crystal  functional  result
formation of ZrF₃ and HF from ZrF₄ and a free H atom via gas-phase abstraction  ωB97X-D3(BJ)  Zr Hirshfeld charge (first product) 0.85 e; length of the newly formed H–F bond in the second product 0.93 Å; second-product Mayer bond order for the newly created H–F bond 0.97
ZrCl₃ + SiCl₄ abstraction channel of the gas-phase ZrCl₄ + SiCl₃ reaction  ωB97X-D3(BJ)  Zr Hirshfeld charge (first product) 0.58 e; length of the newly formed Si–Cl bond in the second product 2.02 Å; second-product Mayer bond order for the newly created Si–Cl bond 1.25; q(Si) (Hirshfeld, second product) 0.34 e